ZrTi$_{2}$Sn$_{2}$Se$_{10}$, Pb at the Sn position (Pb$_{\mathrm{Sn}}$) in a sheet, 1 out of 6
functional: N12
theoretical E$_{LUMO}$ − E$_{HOMO}$: 0.131 eV

trigonal PbSn$_{2}$S$_{3}$ [P$\bar{3}$m1, trigonal]
functional: WC
theoretical E$_{LUMO}$ − E$_{HOMO}$: 0.000 eV

monoclinic In$_{2}$Ga$_{2}$NSb$_{3}$ [C2, monoclinic], S at the N position (S$_{\mathrm{N}}$), 1 out of 4
functional: r²SCAN
theoretical E$_{LUMO}$ − E$_{HOMO}$: 0.000 eV

tetragonal MgSc$_{6}$SnN$_{8}$ [P$\bar{4}$2m, tetragonal], Si at the N position (Si$_{\mathrm{N}}$) (next to 1 Mg and 3 Sc), 1 out of 16
functional: HSE
theoretical E$_{LUMO}$ − E$_{HOMO}$: 0.887 eV
M$_{tot}$ per cell: 1 μB
maximum atom-resolved spin moment: 0.211 μB